Simulation summary

| Formula | Space group | Theory | Average DOS within approximately ±0.4 eV of the Fermi level [states/eV per atom] |
|---|---|---|---|
| CoNb10Rh | C2/m | WC | 0.915 |
| silicon telluride | P-31m | sX-LDA | 0.288 |
| La3YSc2Se3S3 | Cm | HSE06 | 0.360 |
| InNi4Sn7 | Amm2 | r2SCAN+rVV10 | 0.398 |